Task: estimate the r2SCAN+rVV10 result for triclinic C₁₈H₂₈N₄O₂S₂Si (No. 2).
Answer: nearest neighbours (H–C) 1.08 Å, nearest neighbours (N–C) 1.18 Å, nearest neighbours (C–O) 1.31 Å, nearest neighbours (C–S) 1.60 Å and nearest neighbours (Si–O) 1.75 Å

Q: What does DFT-r2SCAN give for orthorhombic Rh₃Ni₂Fe₃ (No. 71)?
A: The nearest neighbours (Fe–Ni) is 2.35 Å and the nearest neighbours (Fe–Rh) is 2.56 Å.

Task: estimate the r2SCAN+rVV10 result for monoclinic PNH₃F₅ (No. 14).
Answer: nearest neighbours (N–H) 1.02 Å and nearest neighbours (P–F) 1.59 Å

Q: What does r2SCAN+rVV10 give for Na2Sc2USe6 (C2/m)?
A: The nearest neighbours (Sc–Se) is 2.72 Å, the nearest neighbours (U–Se) is 2.82 Å and the nearest neighbours (Na–Se) is 2.94 Å.

Q: What does DFT-r2SCAN give for orthorhombic Al₃Ir₂NiZr₂Hf (No. 38)?
A: The nearest neighbours (Ni–Al) is 2.45 Å, the nearest neighbours (Ir–Al) is 2.72 Å, the nearest neighbours (Hf–Ir) is 2.75 Å and the nearest neighbours (Zr–Ir) is 2.77 Å.

Task: estimate the DFT-r2SCAN result for orthorhombic Sn₂MnTi₈ (No. 71).
Answer: nearest neighbours (Ti–Mn) 2.31 Å, nearest neighbours (Ti–Ti) 2.78 Å and nearest neighbours (Ti–Sn) 2.90 Å

Task: estimate the r2SCAN+rVV10 result for monoclinic NpO₂Br (No. 11).
Answer: nearest neighbours (Np–O) 2.02 Å and nearest neighbours (Np–Br) 2.93 Å

Q: What does DFT-r2SCAN give for La2Zn6Si3 (P-62m)?
A: The nearest neighbours (Zn–Si) is 2.47 Å and the nearest neighbours (La–Si) is 3.16 Å.